Calculated properties

Within scalar-relativistic MP2, an isolated pair of neutral H and Sr atoms (lowest electronic state found, head-on collision, by centre-of-mass energy) (remark: not checked against measurements) is found to have an internuclear separation at closest approach for E = 3000 eV of 0.0933 Å. Within scalar-relativistic r2SCAN, a single gas-phase pair of neutral Se and Pt atoms (lowest-energy electronic solution found, head-on encounter, energy as ECM) (remark: not checked against measurements) is found to have an internuclear separation at closest approach for E = 300 eV of 0.927 Å, an internuclear separation at closest approach for E = 1000 eV of 0.686 Å and an internuclear separation at closest approach for E = 3000 eV of 0.507 Å. a single gas-phase pair of neutral Ca and Xe atoms (lowest-energy electronic solution found, head-on encounter, energy as ECM) was studied in scalar-relativistic ωB97M-V (remark: not checked against measurements), where its internuclear separation at closest approach for E = 1000 eV equals 0.610 Å and its internuclear separation at closest approach for E = 3000 eV equals 0.419 Å. Within scalar-relativistic MP2, a single gas-phase pair of neutral Ru and Pt atoms (lowest-energy electronic solution found, head-on encounter, energy as ECM) (remark: not checked against measurements; lacks spin-orbit coupling, which matters here) is found to have an internuclear separation at closest approach for E = 30 eV of 1.416 Å and an internuclear separation at closest approach for E = 100 eV of 1.183 Å. a single gas-phase pair of neutral Cs and La atoms (lowest-energy electronic solution found, head-on encounter, energy as ECM) was studied in scalar-relativistic PBE0 (remark: not checked against measurements), where its internuclear separation at closest approach for E = 1000 eV equals 0.752 Å and its internuclear separation at closest approach for E = 3000 eV equals 0.538 Å. Within scalar-relativistic LDA, an isolated pair of neutral Cl and Cs atoms (lowest electronic state found, head-on collision, by centre-of-mass energy) (remark: not checked against measurements) is found to have an internuclear separation at closest approach for E = 1000 eV of 0.591 Å and an internuclear separation at closest approach for E = 3000 eV of 0.3998 Å. Within scalar-relativistic ωB97M-V, an isolated pair of neutral Cr and W atoms (lowest electronic state found, head-on collision, by centre-of-mass energy) (remark: not checked against measurements) is found to have an internuclear separation at closest approach for E = 300 eV of 0.836 Å, an internuclear separation at closest approach for E = 1000 eV of 0.630 Å and an internuclear separation at closest approach for E = 3000 eV of 0.4542 Å. Within scalar-relativistic PBE0, a single gas-phase pair of neutral Kr and Sn atoms (lowest-energy electronic solution found, head-on encounter, energy as ECM) (remark: not checked against measurements) is found to have an internuclear separation at closest approach for E = 1000 eV of 0.680 Å and an internuclear separation at closest approach for E = 3000 eV of 0.4783 Å. Within scalar-relativistic ωB97M-V, an isolated Ag⁰–Ag⁰ atom pair (lowest-energy electronic solution found, head-on encounter, energy as ECM) (remark: not checked against measurements) is found to have an internuclear separation at closest approach for E = 1000 eV of 0.705 Å and an internuclear separation at closest approach for E = 3000 eV of 0.509 Å. a single gas-phase pair of neutral He and Nb atoms (lowest-energy electronic solution found, head-on encounter, energy as ECM) was studied in scalar-relativistic ωB97M-V (remark: not checked against measurements), where its internuclear separation at closest approach for E = 1000 eV equals 0.2592 Å and its internuclear separation at closest approach for E = 3000 eV equals 0.1461 Å. a single gas-phase pair of neutral Kr and In atoms (lowest-energy electronic solution found, head-on encounter, energy as ECM) was studied in scalar-relativistic Hartree-Fock (remark: not checked against measurements), where its internuclear separation at closest approach for E = 1000 eV equals 0.677 Å and its internuclear separation at closest approach for E = 3000 eV equals 0.4763 Å. Within scalar-relativistic r2SCAN, a single gas-phase pair of neutral B and Hf atoms (lowest-energy electronic solution found, head-on encounter, energy as ECM) (remark: not checked against measurements; lacks spin-orbit coupling, which matters here) is found to have an internuclear separation at closest approach for E = 1 eV of 1.524 Å, an internuclear separation at closest approach for E = 3 eV of 1.433 Å, an internuclear separation at closest approach for E = 10 eV of 1.255 Å, an internuclear separation at closest approach for E = 30 eV of 1.047 Å, an internuclear separation at closest approach for E = 100 eV of 0.816 Å and an internuclear separation at closest approach for E = 300 eV of 0.608 Å. Within scalar-relativistic PBE0, an isolated pair of neutral Ge and Pt atoms (lowest electronic state found, head-on collision, by centre-of-mass energy) (remark: not checked against measurements; lacks spin-orbit coupling, which matters here) is found to have an internuclear separation at closest approach for E = 1 eV of 1.705 Å, an internuclear separation at closest approach for E = 3 eV of 1.657 Å, an internuclear separation at closest approach for E = 10 eV of 1.542 Å, an internuclear separation at closest approach for E = 30 eV of 1.372 Å, an internuclear separation at closest approach for E = 100 eV of 1.140 Å and an internuclear separation at closest approach for E = 300 eV of 0.908 Å. an isolated pair of neutral Ga and Ta atoms (lowest electronic state found, head-on collision, by centre-of-mass energy) was studied in scalar-relativistic PBE0 (remark: not checked against measurements), where its internuclear separation at closest approach for E = 300 eV equals 0.879 Å, its internuclear separation at closest approach for E = 1000 eV equals 0.658 Å and its internuclear separation at closest approach for E = 3000 eV equals 0.4828 Å. a single gas-phase pair of neutral S and Ni atoms (lowest-energy electronic solution found, head-on encounter, energy as ECM) was studied in scalar-relativistic PBE0 (remark: not checked against measurements), where its internuclear separation at closest approach for E = 1 eV equals 1.503 Å, its internuclear separation at closest approach for E = 3 eV equals 1.442 Å, its internuclear separation at closest approach for E = 10 eV equals 1.305 Å, its internuclear separation at closest approach for E = 30 eV equals 1.115 Å, its internuclear separation at closest approach for E = 100 eV equals 0.877 Å and its internuclear separation at closest approach for E = 300 eV equals 0.684 Å. a single gas-phase pair of neutral Si and Se atoms (lowest-energy electronic solution found, head-on encounter, energy as ECM) was studied in scalar-relativistic PBE0 (remark: not checked against measurements), where its internuclear separation at closest approach for E = 1000 eV equals 0.4941 Å and its internuclear separation at closest approach for E = 3000 eV equals 0.3248 Å.